Simulation summary

optB88-vdW gives NiPt3GeSi3 [Pm] (remark: doubtful: it includes the strain energy of another functional's geometry) a ΔH_mix relative to Ni4GeSi3 (Pm) and Pt4GeSi3 (Pm) of -1.132 meV atom⁻¹.